Q: What does r²SCAN give for C on Si's site next to a vacancy of Si in beta-Si3N4 [P63/m] (charge -4, C1 symmetry) (remark: the structure may be metastable in r2SCAN; further local modes may be missing)?
A: The shortest C–N bond length at the defect is 1.247 Å and the net integrated spin magnetization is 0 μ_B.

Q: What does B3LYP-D4/C-PCM give for the intermediate in the aqueous cleavage of the Si-O bond of Si(OSiH3)2(CH3)-OSiH3 (a cluster model of a low-k organosilicate) by F⁻ (3 further explicit waters, etchant at 1 mol/L, associative path; at this point: adduct)?
A: The internuclear distance of the scissile Si–O bond to the leaving group is 1.815 Å, the Si–F bond distance (new bond) is 1.760 Å and the angle between the newly bound group and the leaving group at the reaction center is 175 degrees.

Task: estimate the PBE0-D3(BJ)//ωB97X-D3(BJ) result for the gas-phase addition MoO2Cl2 + HCl → MoO(OH)Cl3 (remark: not checked against measurements; part of the path wasn't followed, so the barrier may be higher).
Answer: enthalpy of activation at 298 K (singlet pathway, from separated reactants) 51.2 kJ/mol

Task: estimate the transition-state theory on r²SCAN+rVV10 result for the reaction Ru(EtCp)2 → C14H17Ru* + H* (by C-H scission; Ru(EtCp)2 = bis(ethylcyclopentadienyl)ruthenium) at a full inhibitor layer of 1,2,4-triazole (bound by triazole → C2H3N3*; 3.8 per nm²) on clean Ru(0001) (10 Pa gas pressure, 1.57 nm² cell) (remark: not checked against measurements; an unconfirmed saddle; the inhibitors move aside, over an unknown barrier; with estimated vibrations).
Answer: E_a(from adsorbed state, 250 °C) in the Arrhenius rate law 0.67 eV, log10 of the pre-exponential factor for the reaction from the adsorbed state in s⁻¹ at 250 °C 12.8, log10 of the rate constant from the adsorbed state in s⁻¹ at 250 °C 6.4, log10 of the rate constant of the reverse reaction in s⁻¹ at 250 °C 8.5 and log10 of the reactive sticking probability at 250 °C -4.4

Q: What does PBEsol ΔSCF on r²SCAN+rVV10 geometries give for a C atom (bonded to O and W; C-O 1.14 Å, C-W 2.10 Å; one of 2 alike) of intact adsorbed W(CO)6 on bare Si(100), with buckled dimers (p(2×2)) (coverage 0.85 per nm²) (remark: its lab check passed, but had no case like this; at best metastable, as a reacted form is lower; less sure, as electrons probably drifted into a level that the hole pulls down)?
A: The C 1s XPS binding energy referred to the vacuum level of the surface before adsorption and calibrated to a single measured peak is 292.28 eV.

Task: estimate the r²SCAN+rVV10 result for (Ca, Si) co-doped layered hexagonal GaN with 8.33% Ca and 8.33% Si on the cation sites, layers held flat (unstressed, disorder represented by a single Ga40Ca4Si4N48 quasirandom cell) (remark: not checked against measurements).
Answer: relative energy (wurtzite phase = 0) 429.1 meV per formula unit

Task: estimate the rev-vdW-DF2 result for the reaction Ru(chd)(CO)* → Ru(chd)* + CO* on Ru/Si-terminated CsCl-type RuSi(110) (chd: 1,3-cyclohexadiene) (remark: this method puts whole depositions too far uphill).
Answer: ΔE of reaction with adsorbates at infinite separation 0.18 eV

Task: estimate the LDA result for PtSe2 on HfSe2 (antiparallel heterobilayer, AbC BaC stacking) (stacking written from the bottom layer up, anion sites capitalized, lattice mismatch fully accommodated by strain) (remark: not checked against measurements).
Answer: calculated electronic band gap 0.2 eV

Q: What does HSE give for a C dangling bond with three Si back bonds near the interface of SiO2 on 4H-SiC{0001} polar faces (0.8 Å into the 4H-SiC from interface 2, the C face, (000-1), of 4H-SiC against SiO2, total charge 0, reaction: C-H + HF → C-F + H2) (remark: one path at one site in one model; not checked against measurements)?
A: The energy of the reaction's starting structure, taking the isolated uncharged passivated site plus HF in vacuum as zero is -0.04 eV, the energy of the reaction end point, taking the isolated charge-neutral passivated site plus HF(g) as zero is 2.16 eV and the reaction energy at infinite separation of reactants and products is 2.11 eV.

Task: estimate the r²SCAN+rVV10 result for the perovskite modification of CaTiO3 ((110)-oriented film under 0% biaxial strain, space group P-1, pseudocubic setting with a ≤ b) (remark: not checked against measurements).
Answer: lattice constant a 3.803 Å, unit-cell edge length b 3.813 Å, c-axis lattice constant 3.809 Å, formula unit volume V_fu 55.23 Å3, mean octahedron–anion–octahedron bond angle 154.4 degrees and max(abs(α − 90°), abs(β − 90°), abs(γ − 90°)) 0.4 degrees

Q: What does rev-vdW-DF2 give for *CH2OH → *HCHO + *H over Cu(111) (remark: not checked against measurements)?
A: The ΔE of reaction with adsorbates at infinite separation is -0.02 eV.

Task: estimate the r²SCAN on r²SCAN+rVV10 geometries result for one HCl molecule in borophosphosilicate glass with three B and two P to 14 Si (modelled as Si28B6P4O75) (at one cell's bottleneck, centred 1.49 Å from the nearest atom of the undisturbed glass, closest contact H to O 1.97 Å) (remark: not checked against measurements; the glass is a bond-switching model; for the intact gas, which may also react with the glass; the gas reacts beyond the saddle).
Answer: permeation barrier (highest point on the lowest-barrier path through the glass, relative to the free gas) 2.07 eV and diffusion barrier (highest point on the lowest-barrier path through the glass, relative to the lowest-energy site) 2.40 eV

Task: estimate the B2GP-PLYP-D3(BJ)//ωB97X-D3(BJ) result for dissociative electron attachment to gas-phase Mo(PF3)2 forming PF3⁻ and Mo(PF3) (remark: not checked against measurements; a ground state's spin is unsure).
Answer: 0 K thermochemical threshold energy 2.17 eV

Task: estimate the ωB97M-V//r²SCAN+rVV10 result for the etch step *In + *OH + HF(g) → *In-F + H2O(g) (HF turning OH into H2O, with its F going to In; once the site has reacted with 1 HF) on bare amorphous InGaZnO4 (1.16 nm² cell) (remark: not checked against measurements; one patch of a glass that a learned potential made).
Answer: binding energy of the reactant on the surface before reaction (negative if bound) -0.41 eV, ΔE_r from isolated reactants to desorbed products -0.01 eV, ΔE from separated reactants to adsorbed products, prior to desorption -0.26 eV and desorption energy of the gaseous reaction product 0.25 eV

Task: estimate the HSE06-D3(BJ)//r²SCAN+rVV10 result for the etch step CH3Cl(g) → CH3 (on 1 N) + Cl (on 1 Ga) (CH3Cl breaking its C-Cl bond) on (10-10) face of GaN with no preadsorbed species (lateral cell size: 0.99 nm²).
Answer: calculated HOMO–LUMO gap of the thin slab before the step, including surface states 2.82 eV, highest occupied level of the slab relative to the vacuum level before reaction -6.32 eV, lowest unoccupied level of the slab relative to the vacuum level before reaction -3.50 eV, calculated transition-state bandgap of the thin slab with surface states 2.71 eV and calculated band gap of the thin slab with adsorbed products, including surface states 2.62 eV

Q: What does rev-vdW-DF2//r²SCAN+rVV10 give for (cyclopentadienyl)indium adsorbed on amorphous SiO2 with 4.1 OH/nm² (1.45 nm² periodic slab model) (remark: not checked against measurements; one patch of a glass that a learned potential made; the reference surface relaxed to a lower form; the slab has a lower form)?
A: The adsorption energy of the intact molecule, negative when bound is -0.80 eV.